formula & case & functional & remark & result \\
\hline
the gas-phase ligand exchange SiBr4 + SiH3N(CH3)2 → SiBr3N(CH3)2 + SiH3Br & - & PBE0-D3(BJ)//ωB97X-D3(BJ) & not checked against measurements & enthalpy change of the reaction at 298 K -34.8 kJ/mol \\
gas-phase reaction Ga(NEt2)3 + HF → GaF(NEt2)2 + HNEt2 & - & ωB97M-V//PBE0-D3(BJ) & not checked against measurements & reaction enthalpy ΔH$_r$ at T = 298 K -62.1 kJ/mol; free energy change ΔG for the reaction at 298 K, 1 bar -79 kJ/mol; free energy change ΔG for the reaction at 500 K, 1 bar -92 kJ/mol; free energy change ΔG for the reaction at 700 K, 1 bar -103 kJ/mol \\
gas-phase reaction CH3CN → CH2CN + H & - & rev-vdW-DF2//PBE0-D3(BJ) & - & reaction enthalpy Δ$_r$H at T = 298 K 391.1 kJ/mol \\
gas-phase reaction Al(dmap)(CH3)2 → Al(dmap)(CH3) + CH3 & dmap: 1-dimethylamino-2-propoxide & CCSD(T)//PBE0-D3(BJ) & not checked against measurements & reaction enthalpy Δ$_r$H at T = 298 K 360.4 kJ/mol \\
gas-phase oxidative addition MoCp2 + SiH4 → MoH(SiH3)Cp2 & - & PBE0-D3(BJ)//ωB97X-D3(BJ) & the same calculation in ωB97M-V missed its lab check on transition metals' reaction enthalpies & enthalpy change of the reaction at 298 K -146.0 kJ/mol \\
gas-phase reaction N(CH3)3 → N(CH3)2 + CH3 & - & RPBE//PBE0-D3(BJ) & - & reaction enthalpy Δ$_r$H at T = 298 K 278.9 kJ/mol \\
gas-phase reaction Al(CH2CHCH2)I2 → Al(CH2CHCH)I + HI & - & r2SCAN-D4//PBE0-D3(BJ) & not checked against measurements & reaction enthalpy Δ$_r$H at T = 298 K 235.5 kJ/mol \\
gas-phase reaction Ca(dmap)2 + H2O → Ca(OH)(dmap) + Hdmap & dmap: 1-dimethylamino-2-propoxo & PBE0-D3(BJ) & not checked against measurements & reaction enthalpy ΔH$_r$ at T = 298 K 50.1 kJ/mol; ΔrS(298 K, 1 bar) 44 J/(mol K) \\
the gas-phase reaction cyclo[C(CH3)(SiI3)CHCHCHCH] → MeCp + SiI3 & - & r2SCAN-D4//PBE0-D3(BJ) & not checked against measurements & reaction enthalpy Δ$_r$H at T = 298 K 225.6 kJ/mol \\
gas-phase oxidative addition Ru(PhEt) + HCl → RuH(PhEt)Cl & PhEt: ethylbenzene & r2SCAN-D4//ωB97X-D3(BJ) (ωB97X-V for some structures) & the same calculation in ωB97M-V missed its lab check on transition metals' reaction enthalpies & enthalpy change of the reaction at 298 K -263.2 kJ/mol \\
the gas-phase reaction MoOCl4 + cyclo[OSiH2OSiH2OSiH2] → MoO(OSiH2OSiH2OSiH2Cl)Cl3 & second reactant: a molecular model of a siloxane ring of three Si; surface modeled: silica & r2SCAN-D4//ωB97X-D3(BJ) & not checked against measurements; the new group bends back onto the metal, which a surface may not allow & enthalpy change of the reaction at 298 K -37.5 kJ/mol \\
TaF$_5$ + AlH(CH$_3$)$_2$ → TaHF$_4$ + Al(CH$_3$)$_2$F (gas-phase ligand exchange) & - & PBE0-D3(BJ)//ωB97X-D3(BJ) & not checked against measurements & enthalpy change of the reaction at 298 K -23.3 kJ/mol \\
gas-phase reaction SiH2(CH3)2 → SiH2CH3 + CH3 & - & RPBE//PBE0-D3(BJ) & not checked against measurements & reaction enthalpy Δ$_r$H at T = 298 K 334.7 kJ/mol \\
gas-phase reaction GeMe3(OtBu) → GeMe3(OH) + Me2C=CH2 & - & r2SCAN-D4//PBE0-D3(BJ) & not checked against measurements & reaction enthalpy ΔH$_r$ at T = 298 K 57.5 kJ/mol \\
gas-phase reaction VCl4 + NH3 → VCl3(NH2) + HCl & - & ωB97M-V//PBE0-D3(BJ) & not checked against measurements & reaction enthalpy ΔH$_r$ at T = 298 K 25.7 kJ/mol; free energy change ΔG for the reaction at 298 K, 1 bar 21 kJ/mol; free energy change ΔG for the reaction at 500 K, 1 bar 17 kJ/mol; free energy change ΔG for the reaction at 700 K, 1 bar 12 kJ/mol \\
gas-phase reaction AlH(CH3)Cl → Al(CH2)Cl + H2 & - & r2SCAN-D4//PBE0-D3(BJ) & not checked against measurements & reaction enthalpy Δ$_r$H at T = 298 K 295.4 kJ/mol \\
gas-phase reaction Lu(NMe2)3 → LuH(NMe2)2 + MeN=CH2 & - & ωB97M-V//PBE0-D3(BJ) & not checked against measurements & reaction enthalpy ΔH$_r$ at T = 298 K 178.3 kJ/mol; free energy change ΔG for the reaction at 298 K, 1 bar 127 kJ/mol; free energy change ΔG for the reaction at 500 K, 1 bar 90 kJ/mol; free energy change ΔG for the reaction at 700 K, 1 bar 54 kJ/mol \\
gas-phase reaction Si(nPr)Cl3 + NH3 → SiCl3(NH2) + C3H8 & - & ωB97M-V//PBE0-D3(BJ) & - & reaction enthalpy ΔH$_r$ at T = 298 K -51.2 kJ/mol; free energy change ΔG for the reaction at 298 K, 1 bar -58 kJ/mol; free energy change ΔG for the reaction at 500 K, 1 bar -64 kJ/mol; free energy change ΔG for the reaction at 700 K, 1 bar -71 kJ/mol \\
gas-phase reaction Ir(hfac)(C2H4)2 + H2 → IrH(C2H4)2 + Hhfac & hfac: hexafluoroacetylacetonato & CCSD(T)//PBE0-D3(BJ) & not checked against measurements & reaction enthalpy ΔH$_r$ at T = 298 K 158.5 kJ/mol \\
bimolecular gas-phase abstraction step SiH$_3$ + YCl$_3$ → SiH$_3$Cl + YCl$_2$ & - & r2SCAN-D4//ωB97X-D3(BJ) & the same calculation in ωB97M-V missed its lab check on transition metals' reaction enthalpies & enthalpy change of the reaction at 298 K 69.4 kJ/mol \\
gas-phase reaction SiH3Br → SiH3 + Br & - & rev-vdW-DF2//PBE0-D3(BJ) & not checked against measurements & reaction enthalpy Δ$_r$H at T = 298 K 372.7 kJ/mol \\
gas-phase protolysis Ir(EtCp)(chd) + HCl → Ir(chd)Cl + EtCpH & EtCpH: 1-ethylcyclopentadiene, chd: 1,3-cyclohexadiene & ωB97M-V//ωB97X-D3(BJ) & this method missed its lab check on transition metals' reaction enthalpies & enthalpy change of the reaction at 298 K 112.6 kJ/mol; Gibbs free energy of reaction at 100 °C and 1 bar 91.3 kJ/mol; Gibbs free energy of reaction at 200 °C and 1 bar 85.9 kJ/mol; Gibbs free energy of reaction at 300 °C and 1 bar 80.6 kJ/mol; Gibbs free energy of reaction at 400 °C and 1 bar 75.5 kJ/mol \\
the gas-phase reaction HfCl4 + NH3 → HfCl3(NH2) + HCl & - & r2SCAN-D4//PBE0-D3(BJ) & not checked against measurements & reaction enthalpy ΔH$_r$ at T = 298 K 77.0 kJ/mol \\
gas-phase oxidative insertion of Ir(acac) into H$_2$ to give IrH$_2$(acac) & acac: acetylacetonate & PW6B95-D3(BJ)//ωB97X-D3(BJ) & the same calculation in ωB97M-V missed its lab check on transition metals' reaction enthalpies & enthalpy change of the reaction at 298 K -179.4 kJ/mol \\